Calculations on RbSc2TlSe4 (P-6m2) with rMS-RPBEl yield a formation energy of -1.41 eV per atom. With r²SCAN+rVV10, we obtain for Re3S4Te2 (P3m1) a DOS within ~0.2 eV of EF of 0.741 states/eV per atom. With HSE12, we obtain for Sr2Ni3Ag4 (Fmmm) a DOS within ~0.2 eV of EF of 0.247 states/eV per atom. Calculations on HfCrNb2C4 (C2/m) (spins ferromagnetic) with r2SCAN meta-GGA yield a DOS within ~0.4 eV of EF of 0.271 states/eV per atom, a spin polarization near the Fermi level of -6.23 % and a maximum atom-resolved spin moment of 2.429 μ_B. With DFT (PBEsol), we obtain for TiPd2Ag4 (C2/m) (at 10 GPa) a DOS within ~0.2 eV of EF of 0.461 states/eV per atom. With SevenNet-0 (machine-learned potential), we obtain for VSnPtSe6 (P3m1) (remark: doubtful: it includes the strain energy of another functional's geometry) a formation energy of -0.43 eV per atom. With SevenNet-0 (machine-learned potential), we obtain for InGaAlSb3 (Cm) a ΘD (elastic) of 176.9 K. With DFT (PBEsol), we obtain for beta-FeSi2 an average electron effective mass of 5.36 mₑ. Calculations on Mg2ZrSnO6 (R3) with DFT (PBEsol) yield an atomic volume of 11.3 Å3/atom. With SevenNet-l3i5 (machine-learned potential), we obtain for CaPbSn2O6 (P4/mmm) (remark: without LO-TO splitting) a maximum zone-center phonon frequency (no LO-TO splitting) of 746 cm^-1. Calculations on Cd5Hg3Se6Te2 (R3m) (under uniaxial strain of +0.75% in the [1-100] direction) with Stillinger-Weber (force field) yield an E_strain of 0.308 meV per atom and a uniaxial stress (+ tensile, − compressive) of 0.456 GPa. With SevenNet-0 (machine-learned potential), we obtain for SrCd3Al2 (P6/mmm) (with the lattice vectors of SrAg3Al2) a G_Hill of 27.77 GPa, an aggregate Young's modulus Y (VRH) of 75.85 GPa, an elastic modulus C11 of 112.1 GPa, an elastic modulus C12 of 66.12 GPa, an elastic modulus C13 of 87.85 GPa and an elastic modulus C33 of 183.6 GPa.